Calculated properties

Formula  System  Theory  Remark  Result
hcp Ru(0001) / 3 atomic planes of Ta-terminated WC-type TaN(0001) / hcp Ru(0001) junction  bottom/middle/top, surface cell ratio 16:13:16, ε_max = 1.4%, in-plane rotation of close-packed rows between adjacent crystals 14° (lower interface), 14° (upper interface)  r2SCAN + Landauer transport  this method missed its lab check on sharp joins of pure metals; an idealized interface; a layer is distorted or partly rebuilt; a lower structure may exist  RA 1.14 fΩ m²; mean electron reflection probability 65.8 %; area-normalised Landauer conductance, G/A 0.5752 ×10¹⁵ S/m²
Σ11 (441)/(-2-25)[1-10] asymmetric tilt grain boundary in rock-salt TiN  -  LAK + Landauer transport  the same calculation in r2SCAN missed its lab check on pure metals' clean boundaries  RA 1.89 fΩ m²; mean electron reflection probability for incidence from the (441) grain 70.9 %; mean electron reflection probability for incidence from the (2̄2̄5) grain 70.4 %; area-normalised Landauer conductance, G/A 0.3735 ×10¹⁵ S/m²
Al occupying Ru sites at an asymmetric grain boundary in CsCl-type RuAl (Σ = 27, misorientation 35.4°, boundary planes (1 4̄ 1) and (1̄1 4̄ 5))  antisite coverage 7.06 atoms/nm², most stable arrangement identified  PBEsol + Landauer transport  the same calculation in r2SCAN missed its lab check on pure metals' clean boundaries; a lower structure may exist; may depend on the cell's size  RA 2.70 fΩ m²; mean electron reflection probability for incidence from the (1 4̄ 1) grain 78.0 %; mean electron reflection probability for incidence from the (1̄1 4̄ 5) grain 78.6 %; area-normalised Landauer conductance, G/A 0.2901 ×10¹⁵ S/m²
Σ9 CSL boundary in fcc Au (asymmetric tilt, (111)/(1̄1̄5) planes, [11̄0] axis)  -  PBEsol + Landauer transport  the same calculation in r2SCAN missed its lab check  RA 0.265 fΩ m²; mean electron reflection probability for incidence from the (111) grain 16.8 %; mean electron reflection probability for incidence from the (1̄1̄5) grain 20.2 %; area-normalised Landauer conductance, G/A 0.6998 ×10¹⁵ S/m²
interlayer of oxygen (27.7 atoms/nm²) sandwiched between two (111) surfaces of L1_2-ordered Al₃Sc  stack order bottom → top, close-packed atomic rows parallel, both electrodes aligned  PBEsol + Landauer transport  the same calculation in r2SCAN missed its lab check on sharp joins of pure metals; an idealized interface; tunneling, so only an order of magnitude; a lower structure may exist  RA 209 fΩ m²; mean electron reflection probability 99.1 %; area-normalised Landauer conductance, G/A 0.004754 ×10¹⁵ S/m²
(1 1 2̄ 10)[11̄00] STGB in hcp Ru  -  PBEsol + Landauer transport  the same calculation in r2SCAN missed its lab check  RA 0.750 fΩ m²; mean electron reflection probability 56.5 %; area-normalised Landauer conductance, G/A 0.7532 ×10¹⁵ S/m²
N-terminated rock-salt TaN(111) / CsCl-type NiAl(110) junction  listed bottom to top, common cell with 11:8 surface unit cells, peak strain 1.8%, successive crystals' close-packed directions rotated 8°  LAK + Landauer transport  the same calculation in r2SCAN missed its lab check on sharp joins of pure metals; an idealized interface  RA 4.45 fΩ m²; average interface reflection coefficient for electrons coming from the TaN below 88.5 %; averaged electron reflection probability from the overlying NiAl side 81.4 %; area-normalised Landauer conductance, G/A 0.1910 ×10¹⁵ S/m²
the Mo-terminated A15 Mo3Al(001) / 8.2 F atoms per nm² / AlMo2-terminated A15 Mo3Al(001) junction  listed from the bottom up, close-packed rows parallel  r2SCAN + Landauer transport  this method missed its lab check on sharp joins of pure metals; an idealized interface; it has moments that may be an artifact; a lower structure may exist  RA 3.18 fΩ m²; mean electron reflection probability 64.2 %; area-normalised Landauer conductance, G/A 0.2020 ×10¹⁵ S/m²